Simulation summary

Formula & Symmetry & Functional & Long-time d-shell moment in the paramagnet (maximum over sites) [μ_B] & Largest instantaneous d-shell magnetic moment [μ_B] & Quasiparticle mass enhancement factor m*/m$_b$ \\
\hline
TiAgZnAl & Pmmm, orthorhombic & PBEsol+DMFT & 0.344 & 1.753 & 1.254 \\